DFT results

Crystal & Space group & Case & Functional & Remark & Result \\
\hline
amorphous indium gallium oxide with an atomic In:Ga ratio of 1:1 & - & In atom (bonded to 5 O; to 6 O without the defect; 2.25 Å from the defect) at an O vacancy (charge 0; the missing O was bonded to 2 In and 1 Ga; nearest metals Ga at 1.6 Å, In at 2.0 Å, In at 2.3 Å, In at 3.6 Å and In at 3.7 Å) & r2SCAN meta-GGA & not checked against measurements; a learned potential made the glass; with the core hole its sign may differ & initial-state In 1s binding-energy shift (relative to its element's mean in the defect-free film) 0.66 eV; initial-state In 1s binding-energy shift (relative to the same atom without the defect) 0.51 eV \\
silicon-I & - & (Zn_Si + C_i) complex, net spin 1 μB at charge +1 and 0 μB at charge 0 & r2SCAN meta-GGA & it has rearranged away from the named sites; the same atoms are lower as another defect; this method missed its lab check & transition level above valence band (+1/0) 0.11 eV; transition level below conduction band (+1/0) 0.66 eV \\
β-silicon nitride & P63/m & Ir_i center, charge -2, spin 1/2, about C3h symmetry & r²SCAN on HSE06 geometries & this charge is never the stable one & net spin on all the Ir atoms 0.36 electrons; net spin on all the N atoms 0.50 electrons; net spin on all the Si atoms 0.14 electrons \\
tetragonal P42/nmc Hf0.5Zr0.5O2 co-doped with Ta on 12.5% of cation sites and N on 6.25% of anion sites & - & stress-free, one quasi-random Hf14Zr14Ta4O60N4 cell & r2SCAN meta-GGA & the same calculation in r2SCAN+rVV10 missed its lab check; the tetragonal cell is distorted, and is tetragonal only on average & mean static permittivity (at fixed strain) 59.5; lowest principal static permittivity (at fixed strain) 19.5; middle principal static permittivity (at fixed strain) 65.1; highest principal static permittivity (at fixed strain) 94.0 \\
antipolar Pbca polymorph of Hf0.5Zr0.5O2 containing 6.25% lanthanum in its cation sublattice and 3.12% chlorine in its anion sublattice & - & stress-free, one quasi-random Hf15Zr15La2O62Cl2 cell & HSE06 on r²SCAN+rVV10 geometries & not checked against measurements & calculated band gap (counting any defect levels) 5.2 eV \\
amorphous indium zinc oxide with an atomic In:Zn ratio of 2:1 & - & In atom (neighbours O at 2.07, 2.08, 2.09 and 2.13 Å; nearest metal Zn at 3.22 Å; 2.43 Å from the defect) at an O vacancy (charge +2; the missing O was bonded to 3 In; nearest metals In at 2.4 Å, In at 2.5 Å, Zn at 2.8 Å, In at 3.2 Å and In at 3.4 Å) & r2SCAN meta-GGA & such values missed their lab check, which had only other elements; a learned potential made the glass; the sign means little, as η is near 1 & quadrupole coupling C_Q of ¹¹⁵In 136 MHz; field-gradient asymmetry η 0.90 \\
adsorbate-free W(110) & - & one impact of a neutral 25 eV H atom, incident along the normal, on a line that passes 0.87 Å from W at the top and 0.84 Å from W 2.1 Å below the top, slab at 0 K, depths below the host's highest atom, negative above it & r²SCAN molecular dynamics & one trajectory, not a mean; leaves out the loss to the electrons, which may be larger & kinetic energy of the projectile (at 0.1 fs) 25.57 eV; kinetic energy of the projectile (at 1 fs) 26.74 eV; kinetic energy of the projectile (at 1.9 fs) 27.35 eV; kinetic energy of the projectile (at 2.8 fs) 23.07 eV; kinetic energy of the projectile (at 3.8 fs) 20.05 eV; kinetic energy of the projectile (at 4.7 fs) 26.02 eV \\
the reaction NH3* + F* → NH2* + HF* on Al-terminated D023-ZrAl3(110) & - & - & rev-vdW-DF2 & this method missed its lab check; a lower minimum lies just before the saddle & activation barrier from the separately adsorbed reactants 1.60 eV \\